Computed values

Q: What does PW6B95-D3(BJ)//ωB97X-D3(BJ) give for gaseous Co(OSi(NH2)3)Cp (remark: a ground state's spin is unsure)?
A: The energy of the doublet relative to the quartet is 9.4 kJ/mol.

Q: What does ωB97M(2)//PBE0-D3(BJ) give for gaseous Co(acnac)2 (acnac: 4-methylamino-3-penten-2-onato) (remark: a ground state's spin is unsure)?
A: The energy of the doublet relative to the quartet is -7.0 kJ/mol.

Task: estimate the ωB97M-V//PBE0-D3(BJ) result for gaseous RhI2 (remark: a ground state's spin is unsure).
Answer: energy of the doublet relative to the quartet 3.5 kJ/mol